DFT results

Q: What does RPBE//rev-vdW-DF2 give for the reaction CH2N* → CH2* + N* on Co/Si-terminated CoSi2(110)?
A: The E_a from the adsorbed reactant is 1.50 eV.

Task: estimate the optB88-vdW//rev-vdW-DF2 result for chlorine loss from adsorbed Si2Cl6 (Si2Cl6* → SiCl2SiCl3* + Cl*) on the Si/Ti-terminated C54-TiSi2(131) slab with bulk axes a < b < c (remark: the same calculation in rev-vdW-DF2 missed its lab check; the saddle is mainly another motion than the bond's breaking).
Answer: E_a from the adsorbed reactant 0.12 eV and transition-state level on the energy profile, with the gas-phase reactant as zero -1.18 eV

Task: estimate the optB88-vdW//rev-vdW-DF2 result for the SiHCl2–H bond-breaking step SiH2Cl2* → SiHCl2* + H* on Si-terminated Mo3Si(110) with 3.7 N(CH3)2 nm⁻² preadsorbed (simulation cell of 1.35 nm² in the surface plane) (remark: the same calculation in rev-vdW-DF2 missed its lab check on clean surfaces' barriers; the layer rearranges into a higher form than its reference, and a lower one may exist; the search may have missed a lower arrangement of the layer).
Answer: E_a from the adsorbed reactant 0.31 eV, activation barrier for the back reaction starting from separately adsorbed products 0.07 eV, transition-state level on the energy profile, with the gas-phase reactant as zero -0.95 eV and change in apparent activation energy relative to the clean surface, both measured from the gas phase 0.34 eV

Q: What does r²SCAN+rVV10//rev-vdW-DF2 give for the surface reaction Ta(CH3O)2(NH2)* → Ta(CH3O)2* + NH2* on the N termination of ε-phase TaN(10-11) (remark: the same calculation in rev-vdW-DF2 missed its lab check)?
A: The E_a from the adsorbed reactant is 0.71 eV.

Q: What does optB88-vdW//rev-vdW-DF2 give for the reaction Ru(tmm)(CO)3* → Ru(CH2C(CH)CH2)(CO)3* + H* on Al-terminated RuAl(100) precovered with 22.3 Ru per nm² (1.61 nm² cell, tmm: trimethylenemethane) (remark: the same calculation in rev-vdW-DF2 missed its lab check on clean surfaces' barriers; an adsorbed state may be short-lived; it may split as it lands; the program warned about an electronic state; the search may have missed a lower arrangement of the layer)?
A: The E_a from the adsorbed reactant is 0.56 eV.

Q: What does RPBE//rev-vdW-DF2 give for the dissociation of adsorbed Ir(cyclo[CCH2CH2CHCHCH2CH2CH]) into adsorbed Ir and adsorbed cyclo[CCH2CH2CHCHCH2CH2CH] on Ir(111) precovered with 3.9 N per square nanometre (simulation cell of 1.03 nm² in the surface plane) (remark: a lower path may have been missed; DFT didn't follow the whole path; the saddle is mainly another motion than the bond's breaking)?
A: The E_a from the adsorbed reactant is 3.30 eV.

Q: What does RPBE//rev-vdW-DF2 give for *CH3OH → *CH3O + *H on CO*-precovered Mo(321), 9.0 CO* nm⁻² (simulation cell of 1.11 nm² in the surface plane) (remark: the layer has a lower arrangement that the search missed; the layer rearranges into a higher form than its reference, and a lower one may exist; the search may have missed a lower arrangement of the layer)?
A: The E_a from the adsorbed reactant is 0.82 eV and the change in apparent activation energy relative to the clean surface, both measured from the gas phase is 0.58 eV.

Q: What does RPBE//rev-vdW-DF2 give for cyclo[CH(SiH3)CHCHCHCH](ads) → C5H5(ads) + SiH3(ads) over Si-terminated Mo5Si3 (110) (remark: it probably has a faster way to split)?
A: The E_a from the adsorbed reactant is 1.13 eV and the transition-state level on the energy profile, with the gas-phase reactant as zero is 0.74 eV.